Simulation summary

When the Si_Ru–Si_Ru defect pair in hexagonal ruthenium (space group No. 194) (supercell of 96 sites, pair distance 3.82 Å, ideal sites 3.79 Å apart, 4 shared host neighbours) is calculated with PBEsol on rescaled r²SCAN geometries (remark: the same calculation in r2SCAN missed its lab check on indium's pairs in Cu and Ag; the interaction reaches far, so further shells and periodic images may matter), the E$_{bind}$ (> 0 attractive, < 0 repulsive) is -0.001 eV.
When the substitutional-interstitial Ag-B pair (Ag on the Cu site) in cubic copper (space group No. 225) (108-atom host supercell) is calculated with RPBE on rescaled r²SCAN geometries (remark: not checked against measurements; the lone B has another site of nearly the same energy), the binding energy (most stable structure identified, positive for attraction and negative for repulsion) is 0.080 eV.